LDA gives a neutral vacant N site in Ca4Pd2N [I4/mmm, No. 139] (35-atom cell) a DOS within ~0.4 eV of E_F of 0.457 states/eV per atom.